potassium scandium ruthenium oxide K2ScRuO6 (#225) | DFT-PBEsol | heat of formation: -1.88 eV/atom
hexagonal WTi$_2$C$_2$Si (#194) | SCAN+rVV10 | heat of formation: -0.60 eV/atom
rhombohedral Bi$_2$Sn$_3$Sb$_6$ (#160) | DFT (r2SCAN) | heat of formation: 0.03 eV/atom
monoclinic TaW$_2$Nb (#12) | DFT (r2SCAN) | heat of formation: -0.05 eV/atom
trigonal CaScCu$_2$Pb$_2$ (#164) | mBEEF | heat of formation: -0.44 eV/atom
tetragonal BaSc$_2$Y (#123) | DFT-PBEsol | heat of formation: 0.25 eV/atom
Si3Ge3N8 (R-3m) | PET-MAD-S 1.6 (machine-learned potential) | heat of formation: -0.55 eV/atom
cubic K$_2$ZrWO$_6$ (#225) | DFT (LDA) | heat of formation: -2.92 eV/atom
tetragonal ZnIn$_2$Se$_4$ (#111) | hybrid DFT (HSE06) | heat of formation: -0.73 eV/atom
SrGe2BrCl5 (Cm) | DFT (LDA) (remark: doubtful: it includes the strain energy of another functional's geometry) | heat of formation: -1.49 eV/atom
CsRbNa2S2 (P4mm) | SG4 | heat of formation: -1.00 eV/atom
rhombohedral LaRhF$_6$ (#148) | N12 (remark: doubtful: it includes the strain energy of another functional's geometry) | heat of formation: -2.90 eV/atom
tetragonal GaAl$_4$P$_2$As$_3$ (#119) | PET-MAD-S 1.6 (machine-learned potential) | heat of formation: -0.61 eV/atom
trigonal La$_2$CF$_2$ (#164) | PET-MAD-S 1.6 (machine-learned potential) | heat of formation: -2.59 eV/atom
monoclinic GaAl$_3$P$_2$Sb$_2$ (#8) | PET-OMat-S (machine-learned potential) | heat of formation: -0.31 eV/atom
orthorhombic TaPt (#63) | hybrid DFT (HSE06) (remark: doubtful: it includes the strain energy of another functional's geometry) | heat of formation: -0.68 eV/atom